DFT results

Al(CH₃)Cl₂(ads) → AlCl₂(ads) + CH₃(ads) on Ni₂Al₃(101̄1) with Al termination; harmonic transition-state theory on rev-vdW-DF2 (remark: this method missed its lab check on barriers); log10 k_fwd (s⁻¹) at 200 °C 5.5; log10 k_fwd (s⁻¹) at 300 °C 6.6; log10 k_fwd (s⁻¹) at 400 °C 7.4; 300 °C reverse rate constant per site at unit coverages, log10(k/s⁻¹) 9.0; log₁₀ of the surface reaction probability per collision from the gas phase at 300 °C 0.0
germanium, C_Ge–C_Ge, total magnetization (μB): 1 for q = -1, 0 for q = -2; hybrid DFT (HSE06) (remark: the spin is unsure; the pair isn't bound at some charges); mass-weighted displacement ΔQ between charge states -1 and -2 1.50 amu^½ Å; largest atom displacement on changing charge state, -1/-2 0.17 Å
amorphous ternary oxide containing gallium and zinc in a mole ratio of 2 to 1, Ga atom (bonded to 4 O; 3.05 Å from the defect) at interstitial H (charge +1; as a hydroxyl; nearest metals Ga at 2.3 Å, Zn at 2.6 Å, Zn at 2.6 Å, Ga at 3.1 Å and Zn at 3.1 Å); DFT (r2SCAN) (remark: such values missed their lab check; a learned potential made the glass); ⁷¹Ga quadrupole coupling C_Q (eQV_zz/h) 11.8 MHz; quadrupolar asymmetry parameter ηQ 0.80
fivefold site of GaF₃(011̄2), reaction Ga* + 3 F* + NH3(g) → Ga vacancy + GaF2(NH2)(g) + HF(g) at a top Ga atom (originally bonded to 5 F), surface unit cell of 2.01 nm²; RPBE//r2SCAN+rVV10 (remark: r2SCAN+rVV10 missed its lab check on which materials etch); overall reaction energy per removed atom 2.57 eV
Pca2₁ Hf₀.₅Zr₀.₅O₂ with 6.25% Tb on cation sites, compensated by vacancies on 1.56% of O sites, zero stress, single Hf₁₅Zr₁₅Tb₂O₆₃ SQS, single domain, axis 1 ∥ long axis, axis 3 ∥ P (fluorite reference); DFT (r2SCAN) (remark: not checked against measurements); piezoelectric strain constant d33 -1.8 pm/V; piezoelectric strain constant d31 -2.9 pm/V; piezoelectric strain constant d32 -2.6 pm/V; piezoelectric strain constant d15 -3.3 pm/V; piezoelectric strain constant d24 7.6 pm/V; piezoelectric strain coefficient d33,f of a laterally clamped film, along c -3.50 pm/V
hydroxylated α-cristobalite SiO₂(101) (single silanols, 4.9 OH/nm²), band of the Si-O stretch of OH bonded to Si (one mode per cell) at the reacting site after the step O-SiMe3* + InMe3 → O-InMe2* + SiMe4 (earlier: SiMe3(NMe2) binds at O-H and loses NMe2 as HNMe2), 1.6 nm² supercell; rev-vdW-DF2 (remark: such values missed their lab check in r2SCAN+rVV10; the product may have lower forms); wave number (harmonic) 896 cm-1
nickel (Fm3̄m), freestanding 0.4 nm thick membrane with (111) surface orientation, made, 2-monolayer film, J ∥ [101̄], 300 K; RPBE on rescaled PBEsol geometries (remark: not checked against measurements); ballistic conductance per width G/W at -0.2 eV relative to the Fermi level 8.80 G₀/nm; ballistic conductance per width G/W at -0.1 eV relative to the Fermi level 8.50 G₀/nm; ballistic conductance per width G/W at +0.1 eV relative to the Fermi level 9.31 G₀/nm; ballistic conductance per width G/W at +0.2 eV relative to the Fermi level 9.55 G₀/nm
molybdenum (Im3̄m), ordered substitutional alloy with Pt occupying 1/16 of the Mo sites, uncharged Mo₁₅Pt ordered cell, symmetry Pm-3m, pulled along [100] under uniaxial stress; DFT (r2SCAN); true stress at 1% tensile strain 3.22 GPa; true stress at 2.5% tensile strain 7.65 GPa; true stress at 5% tensile strain 14.1 GPa; true stress at 7.5% tensile strain 18.9 GPa; true stress at 10% tensile strain 22.2 GPa; true stress at 11.2% tensile strain 22.7 GPa
polar orthorhombic (Pca21) Hf0.5Zr0.5O2 with Al on 6.25% of the cation sites and Ta on 6.25% of the cation sites, (001) film at 0% biaxial strain, one quasi-random Hf14Zr14Al2Ta2O64 cell, uniform polarization reversal with oxygen crossing the cation planes, through Pbcm; DFT (LDA) (remark: not checked against measurements); switching barrier Eb 143.0 meV per formula unit; energy of the switched state relative to the initial state, with the dopant sites unchanged 3.5 meV per formula unit; half the switched polarization along c 72.5 μC cm⁻²
a-In–Ga–Zn–O with cation ratio In:Ga:Zn = 1:4:1, O atom (bonded to 1 In, 1 Ga and 1 Zn at 1.81 to 2.05 Å), quenched, defect-free, sample ID 7; HSE06 on r2SCAN geometries (remark: such values missed their lab check; a learned potential made the glass); C_Q (e²qQ/h) of ¹⁷O 5.75 MHz
the reaction CH2CHC* → CHCHC* + H* on Al-terminated D023-ZrAl3(110); rev-vdW-DF2 (remark: not checked against measurements); ΔE_rxn (species adsorbed separately) 0.11 eV
one Ar atom on free-standing monolayer 1H-WSe2 with two Se vacancies, one in each face and as close as they can be; r2SCAN+rVV10 (remark: r2SCAN+rVV10 missed its lab check on the few such cases measured); adsorption energy E_ads in the physisorbed state (negative when bound) -0.153 eV
Si₂Cl₆ on a Si₀.₅Ge₀.₅(100) slab with Si-bound OH and Ge-bound H on each dimer, on alternating sides of the row, molecularly adsorbed at 0.82 per nm²; r2SCAN+rVV10 (remark: one random arrangement of the alloy); substrate deformation energy E_def,sub 0.05 eV; adsorbate deformation energy 0.12 eV; interaction energy between the deformed adsorbate and the deformed surface -0.78 eV; ΔEc,nl on adsorption (nonlocal dispersion term) -0.46 eV
the reaction Ti(cyclo[CCHCHCHCH])(CH3)2(Cp)* → Ti(CH3)2(Cp)* + cyclo[CCHCHCHCH]* on Si-terminated C49-TiSi2(021) (axes a < c < b); r2SCAN+rVV10//rev-vdW-DF2 (remark: the same calculation in rev-vdW-DF2 missed its lab check; DFT didn't follow the whole path); barrier height from the adsorbed reactant to the transition state 1.18 eV
(Ca, Hf) co-substituted perovskite SrTiO₃ (2 Ca on Sr sites and 2 Hf on Ti sites per 8 formula units), one SQS supercell relaxed to zero stress, P1 symmetry; r2SCAN+rVV10 (remark: not checked against measurements); avg. bond distance for Hf 2.056 Å; shortest Hf bond length 2.014 Å; effective coordination number of Hf 6; maximum deviation of hafnium from its ideal crystallographic position 0.05 Å; maximum deviation of oxygen from its ideal crystallographic position 0.55 Å
gaseous MoCl2(NCMe)2, name: bis(acetonitrile)dichloromolybdenum; ωB97M-V//ωB97X-D3(BJ) (remark: not checked against measurements; the ion may have a lower form); AEA with rearrangement upon electron attachment 1.65 eV